RPBE gives the (1 0 -1) facet of monoclinic MoO2 (slab: large) a RPBE adsorption energy of H of 0.02 eV.

r²SCAN+rVV10 gives the (0 1 0) facet of Cs2MgSe2 (Ibam, No. 72) a surface energy of 0.22 J/m2.

PBEsol predicts that BaTh(BO3)2 (R-3, No. 148) has a D_calc of 5.47 g/cc and a formation energy with respect to competing phases of 69 meV per atom.

r2SCAN gives AgPb2Nb3O10 (P3m1) a stabilization energy due to electron self-trapping of 0.13 eV and an energy of the self-trapped electron level below the conduction band edge of 0.55 eV.

derived from HSE06, and from the study of self-trapping (r²SCAN, with the carrier's self-interaction removed), with any spin-orbit correction predicts that K7SrAl8O15N (P-1) has a theoretical energy gap, corrected for any spin-orbit coupling, minus the depth of the self-trapped hole (STH) state measured from the VBM of 1.74 eV.

r²SCAN+rVV10 gives the (0 0 1) facet of Cs3Ag2H4Br4F5 (P-42m, No. 111) a surface energy of 0.34 J/m2.

r2SCAN gives the (1 0 1) facet of NaBaHfSbO6 (P4_2/mmc, No. 131) a surface energy of 1.83 J/m2.

SCAN gives rock salt LaO (Fm-3m, No. 225) a D_calc of 7.59 g/cc and a total density of states (TDOS) at EF of 0.51 per eV per atom.